Simulation summary

Y2S3 in Pnma by DFT-HSE06 => calculated lowest direct bandgap 1.42 eV, D_calc 4.24 g/cm3, decomposition energy ΔE_d (compound minus competing phases) 26 meV atom⁻¹ [expt.: Y2S3 (monoclinic, P21/m): band gap = 2.58 eV, density = 3.91 g/cm³]